compound  symmetry  theory  remark  result
LiRb5SbAs  R3m  PET-OMat-S (machine-learned potential)  -  Voigt–Reuss–Hill shear modulus 4.93 GPa; VRH Young's modulus 12.96 GPa; stiffness matrix element C11 22.02 GPa; stiffness matrix element C12 10.57 GPa; stiffness matrix element C13 2.96 GPa; stiffness matrix element C33 27.51 GPa
Ag5Pt  C2/m  SevenNet-0 (machine-learned potential)  -  Voigt–Reuss–Hill shear modulus 20.60 GPa; VRH Young's modulus 58.09 GPa; isotropic Poisson ratio (VRH) 0.410; longitudinal acoustic velocity (polycrystalline average) 3.409 km s⁻¹; transverse elastic wave velocity in the polycrystal 1.334 km s⁻¹; elastic Debye temperature θ_D 173.2 K
BaZrNi2Sb2  R3m  SevenNet-0 (machine-learned potential)  -  Voigt–Reuss–Hill shear modulus 21.92 GPa; VRH Young's modulus 58.37 GPa; stiffness matrix element C11 97.89 GPa; stiffness matrix element C12 47.99 GPa; stiffness matrix element C13 39.81 GPa; stiffness matrix element C33 75.24 GPa
Ni4PdPtFe2  P4/mmm  SevenNet-0 (machine-learned potential)  -  Voigt–Reuss–Hill shear modulus 44.41 GPa; VRH Young's modulus 119.6 GPa; stiffness matrix element C11 154.2 GPa; stiffness matrix element C12 103.6 GPa; stiffness matrix element C13 123.1 GPa; stiffness matrix element C33 183.9 GPa
AlGaSrSe4  P4/nbm  MACE-MPA-0 (machine-learned potential)  -  Voigt–Reuss–Hill shear modulus 18.82 GPa; VRH Young's modulus 46.98 GPa; stiffness matrix element C11 43.43 GPa; stiffness matrix element C12 21.76 GPa; stiffness matrix element C13 16.36 GPa; stiffness matrix element C33 95.20 GPa
Co2Ti  C2/m  PET-OMat-S (machine-learned potential)  -  Voigt–Reuss–Hill shear modulus 70.29 GPa; VRH Young's modulus 185.5 GPa; isotropic Poisson ratio (VRH) 0.320; longitudinal acoustic velocity (polycrystalline average) 5.901 km s⁻¹; transverse elastic wave velocity in the polycrystal 3.038 km s⁻¹; elastic Debye temperature θ_D 441.8 K
CdAuSc  P4/mmm  PET-OMAD-S (machine-learned potential)  -  Voigt–Reuss–Hill shear modulus 29.87 GPa; VRH Young's modulus 81.04 GPa; stiffness matrix element C11 109.9 GPa; stiffness matrix element C12 95.20 GPa; stiffness matrix element C13 75.46 GPa; stiffness matrix element C33 136.6 GPa
YBaSe2Cl  P4/mmm  PET-MAD-S 1.6+D3(BJ) (machine-learned potential)  -  Voigt–Reuss–Hill shear modulus 25.86 GPa; VRH Young's modulus 66.09 GPa; stiffness matrix element C11 111.4 GPa; stiffness matrix element C12 20.36 GPa; stiffness matrix element C13 14.24 GPa; stiffness matrix element C33 126.7 GPa
CIN  R3m  SevenNet-0+D3(BJ) (machine-learned potential)  -  Voigt–Reuss–Hill shear modulus 6.12 GPa; VRH Young's modulus 16.00 GPa; stiffness matrix element C11 8.35 GPa; stiffness matrix element C12 5.43 GPa; stiffness matrix element C13 5.52 GPa; stiffness matrix element C33 137.4 GPa
AsBi  C2/m  SevenNet-0 (machine-learned potential)  -  Voigt–Reuss–Hill shear modulus 12.65 GPa; VRH Young's modulus 33.67 GPa; isotropic Poisson ratio (VRH) 0.331; longitudinal acoustic velocity (polycrystalline average) 2.470 km s⁻¹; transverse elastic wave velocity in the polycrystal 1.242 km s⁻¹; elastic Debye temperature θ_D 135.3 K
GaAlBP3  Cm  SevenNet-0 (machine-learned potential)  -  Voigt–Reuss–Hill shear modulus 37.12 GPa; VRH Young's modulus 98.78 GPa; isotropic Poisson ratio (VRH) 0.331; hardness (Vickers, empirical estimate) 5.605 GPa; longitudinal acoustic velocity (polycrystalline average) 6.785 km s⁻¹; transverse elastic wave velocity in the polycrystal 3.414 km s⁻¹
CaAg6Si2  P4/mmm  HSE06  doubtful  Voigt–Reuss–Hill shear modulus 31.55 GPa; VRH Young's modulus 83.94 GPa; stiffness matrix element C12 52.29 GPa; stiffness matrix element C33 119.9 GPa; isotropic Poisson ratio (VRH) 0.330; longitudinal acoustic velocity (polycrystalline average) 4.114 km s⁻¹
montroydite (HgO)  Pnma  rev-vdW-DF2  -  Voigt–Reuss–Hill shear modulus 13.93 GPa; VRH Young's modulus 37.63 GPa; isotropic Poisson ratio (VRH) 0.351
In2Ru2Mg3  R-3m  MACE-MPA-0 (machine-learned potential)  -  Voigt–Reuss–Hill shear modulus 41.20 GPa; VRH Young's modulus 105.3 GPa; stiffness matrix element C11 158.7 GPa; stiffness matrix element C12 84.01 GPa; stiffness matrix element C13 18.30 GPa; stiffness matrix element C33 160.0 GPa
BiScCa2O6  R-3  MACE-MPA-0 (machine-learned potential)  -  Voigt–Reuss–Hill shear modulus 64.95 GPa; VRH Young's modulus 166.7 GPa; stiffness matrix element C11 240.5 GPa; stiffness matrix element C12 109.5 GPa; stiffness matrix element C13 80.87 GPa; stiffness matrix element C33 161.7 GPa
FeRh2Se6  C2/m  PET-OMat-S (machine-learned potential)  -  Voigt–Reuss–Hill shear modulus 47.59 GPa; VRH Young's modulus 122.4 GPa; isotropic Poisson ratio (VRH) 0.285; longitudinal acoustic velocity (polycrystalline average) 4.678 km s⁻¹; transverse elastic wave velocity in the polycrystal 2.563 km s⁻¹; elastic Debye temperature θ_D 320.4 K